Within r²SCAN+rVV10, wurtzite AlN with B on 25% of the cation sites, with the dopants filling whole columns along c (stress-free, Al36B12N48 cell) (remark: not checked against measurements) is found to have a cell parameter a of 2.979 angstrom and a c lattice parameter of 4.758 angstrom.

the gas-phase oxidative addition Ru(CH2CHCHCH2)(CO)2 + NH3 → RuH(CH2CHCHCH2)(NH2)(CO)2 was studied in PBE0-D3(BJ)//ωB97X-D3(BJ) (remark: the same calculation in ωB97M-V missed its lab check on activation energies; part of the path wasn't followed, so the barrier may be higher), where its singlet TS enthalpy relative to isolated reactants (T = 298 K) equals 93.9 kJ mol⁻¹.

The band of the bend of GeH bonded to two Ge (one mode per cell) at the reacting site after the step GeH3* → GeH* + H2(g) (at two bonded surface atoms (Ge-GeH3 and Ge-H)) on H-terminated Si(110) (apart from the reaction site) (computational cell 1.3 nm² in area) was studied in r²SCAN+rVV10 (remark: the product may have lower forms), where its harmonic wavenumber equals 558 cm⁻¹ and its harmonic wavenumber ν̃ of the deuterated analogue (D instead of H) equals 402 cm⁻¹.

Within HSE06 on r²SCAN geometries, a Zn atom (bonded to 4 O; 2.31 Å from the defect) at interstitial H (charge -1; as a hydroxyl; nearest metals Zn at 2.3 Å, Zn at 2.4 Å, In at 2.7 Å, Zn at 2.7 Å and Zn at 2.8 Å) in non-crystalline In-Zn oxide of metal composition In:Zn = 1:3 (remark: such values missed their lab check; a learned potential made the glass; it may ionize in a larger cell; metals trap two of the electrons, and in HSE06 such forms are almost never as stable as charge +1) is found to have a ⁶⁷Zn NMR quadrupolar coupling parameter C_Q of -15.2 MHz.

Within optB88-vdW//rev-vdW-DF2, the Si-terminated C49-TiSi2(021) slab (cell edges a < c < b) with adsorbed CHCHCCHC (remark: the same calculation in rev-vdW-DF2 missed its lab check) is found to have an energy of formation from CH4(g) and H2(g) of 5.28 eV.

CH3CH2CH2CH3(ads) on the mixed Ni–Si termination of NiSi(010) (unit cell edges b < a < c) was studied in rev-vdW-DF2 (remark: this method missed its lab check), where its adsorption energy, with more negative values meaning stronger binding equals -0.40 eV and its energy of formation from CH4(g) and H2(g) equals 1.56 eV.

a short-circuited TaN(111)/Al0.75Sc0.25N(0001)/TaN(111) capacitor with a wurtzite film and N-terminated electrodes (ferroelectric: 8 cation layers, single domain, ordering: zigzag minority-cation chains, electrodes: rock-salt TaN strained to the ferroelectric, interfaces: abrupt) was studied in PBEsol with a finer k-mesh on r²SCAN+rVV10 geometries (remark: the same calculation in r2SCAN+rVV10 missed its lab check; an electrode reconstructed; includes any change in the interface's bonding), where its change in electron barrier height on polarisation reversal (pointing away from the electrode minus towards it) equals -0.39 eV.

Within RPBE//rev-vdW-DF2, adsorbed HF on Si-terminated CoSi2(111) (remark: the same calculation in rev-vdW-DF2 missed its lab check on binding energies) is found to have a G_ads (harmonic), 10 Pa, 200 °C of 0.84 eV, a G_ads (harmonic), 10 Pa, 300 °C of 1.03 eV and a G_ads (harmonic), 10 Pa, 400 °C of 1.21 eV.

Within LDA on r²SCAN+rVV10 geometries, a vacant O site at the 180° domain wall lying in the (010) plane of the polar o-phase (Pca2₁) of HfO2 (Pbca-like wall, tetragonal distortion reversed, polar layers in registry, charge state 0, defect at (0.25, 0.25, 0.25) in the nonpolar parent cell, 4-fold coordinated O site, one defect per 53 Å² of wall area) (remark: not checked against measurements) is found to have a defect binding energy at the domain wall, where positive values favor binding of 0.013 eV and a magnitude of the defect energy difference between the two domains of 0.000 eV.

Within HSE06 hybrid DFT, V(Si)–P(Si) in low quartz (silica) (charge 0, spin 1/2, about C1 symmetry, nucleus: O with 1 O at 1.33 Å and 1 Si at 1.69 Å, part of the defect, 1.33 Å from the atom with the most spin) is found to have a smallest-magnitude principal value of the ¹⁷O hyperfine tensor of 21.5 MHz, an oxygen-17 hyperfine interaction tensor eigenvalue with the middle absolute value of 25.6 MHz, a ¹⁷O HFC principal value Aii (greatest in magnitude) of -123 MHz and a core spin-polarisation contribution to A_iso(¹⁷O) of 37.7 MHz.

Within CCSD(T)//ωB97X-D3(BJ), the electron-induced ion-pair dissociation of gaseous Al(SiH3)Cl2 into SiH3⁺ and AlCl2⁻ (remark: not checked against measurements) is found to have a thermochemical threshold at 0 K of 8.78 eV.

the reaction Ni(tmeda)Cl2* + AlH3* → Ni(tmeda)Cl* + AlH3Cl* on Al/Ni-terminated NiAl(110) (tmeda: tetramethylethylenediamine) was studied in optB88-vdW//rev-vdW-DF2 (remark: the same calculation in rev-vdW-DF2 missed its lab check; the saddle has no imaginary mode on a rigid slab; further bonds break past the saddle), where its ETS − EIS, with the reactants adsorbed separately as the initial state equals 0.10 eV.

Within PW6B95-D3(BJ)//ωB97X-D3(BJ), SiF4 + HI → SiF3I + HF (gas-phase protonolysis) is found to have a reaction enthalpy ΔHr (298 K) of 79.3 kJ mol⁻¹.

One H2 molecule in porous organosilicate glass (SiCOH) with a CH3:Si ratio of 2:3 (Si27C18O45H54 model) (at rest in the deepest energy well of a single cell, centered 2.8 Å from the closest atom of the undisturbed matrix, with a closest H–H contact of 2.78 Å) was studied in r²SCAN+rVV10 (remark: the glass is a bond-switching model), where its harmonic vibrational frequency of the guest's highest mode with the glass atoms frozen equals 4360 cm⁻¹, its 2nd highest harmonic frequency of the guest (host atoms fixed) equals 190 cm⁻¹, its guest harm. vib. freq. (3rd highest, glass fixed) equals 160 cm⁻¹ and its 4th highest harmonic vibrational wavenumber of the guest in the rigid glass equals 140 cm⁻¹.

2,2,6,6-tetramethyl-3,5-heptanedione (enol) adsorbed on clean (111) surface of copper (1.48 nm² of surface per supercell) was studied in r²SCAN+rVV10, where its closest O···Cu contact, O of the molecule to Cu of the surface equals 2.36 angstrom and its Bader charge of the adsorbate equals -0.08 e.

O3* → O2* + O* on Rh(111) already carrying 4.0 × 10¹⁴ Cl adatoms/cm² (slab area 1.01 × 10⁻¹⁴ cm² per cell) was studied in optB88-vdW//rev-vdW-DF2 (remark: the same calculation in rev-vdW-DF2 missed its lab check on clean surfaces' barriers; a stray imaginary mode, so a lower structure may lie near; no saddle was found on the path), where its ΔE from the separately adsorbed products to the top of the proposed path equals 2.36 eV and its maximum energy along the proposed reaction path, relative to the gas-phase reactant equals -2.49 eV.